DFT results

formula & symmetry & case & functional & remark & result \\
\hline
TiAl2 & I41/amd & at 300 K & DFT-r2SCAN & metallic, and in good metals electrons carry most of the heat; the lattice part leaves out scattering by electrons, so may be too high & carrier thermal conductivity at room temperature according to the Wiedemann–Franz law 43 W/(m K); lattice contribution to the thermal conductivity parallel to a 24 W/(m K); lattice contribution to the b-axis thermal conductivity 24 W/(m K); LTC along the c-axis 16 W/(m K) \\
CrF5In & Immm & - & r²SCAN+U & has imaginary modes & maximum imaginary frequency in the phonon spectrum (given as negative) -181 cm⁻¹; frequency of the highest phonon mode 704 cm⁻¹; highest Γ-point LO phonon wavenumber 704 cm⁻¹ \\
BCsO8P2Zn & P-1 & - & DFT-r2SCAN & - & constant-volume specific heat (Cv, 298 K) 0.506 kJ/(kg K) \\
BaCl2·2H2O & P21/c & mobile electrons & r²SCAN with spin–orbit coupling & - & peak τ-scaled power factor σS²/τ at room temperature 2.7 ×10¹⁰ W/(m K² s); peak τ-scaled power factor σS²/τ at 600 K 7.2 ×10¹⁰ W/(m K² s); peak τ-scaled power factor σS²/τ at 900 K 13 ×10¹⁰ W/(m K² s) \\
BaCuS3Sc & Cmcm & - & DFT-r2SCAN & - & hole Fröhlich mass 0.82 m_e; electron Fröhlich mass 0.76 m_e \\
NaCl-type HgSe & - & - & DFT-r2SCAN & has imaginary modes & maximum imaginary frequency in the phonon spectrum (given as negative) -80 cm⁻¹; frequency of the highest phonon mode 158 cm⁻¹ \\
NaO6PuSr2 & P21/c & calculated at 600 K & DFT-r2SCAN & - & lattice thermal conductivity along the a axis within a single 100 nm grain 1.2 W/(m K); lattice thermal conductivity κL of an individual 100 nm crystallite along the b axis 1.1 W/(m K); intragrain lattice thermal conductivity along c for a grain size of 100 nm 1.2 W/(m K) \\
ErAl3(BO3)4 & R32 & - & DFT-r2SCAN & - & vibrational free energy at 50 K 109 meV per atom; vibrational free energy at 100 K 108 meV per atom; vibrational free energy at 200 K 104 meV per atom; vibrational free energy at 298 K 94 meV per atom; vibrational free energy at 600 K 37 meV per atom; vibrational free energy at 1000 K -88 meV per atom \\